Computed values

Compound & Space group & Case & Theory & Remark & Result \\
\hline
NbVO$_5$ & Pnma & Ir replacing Nb, sublattice concentration 1/4 & r²SCAN+D3(BJ) & doubtful: it includes the strain energy of another functional's geometry & substitution energy 8.27 eV \\
CoAsTe & P213 & (001) surface, 14.8 Å film & r²SCAN & - & ionization potential 4.99 eV \\
IrCoAl$_2$ & P4/mmm & - & BEEF-vdW & - & magnetic moment 0.06 μB/atom \\
Pd5AuIn3 & P63/mcm & Li substituting for Pd (14-fold site), 1 in 20 & HSE06 & - & substitution energy -0.01 eV \\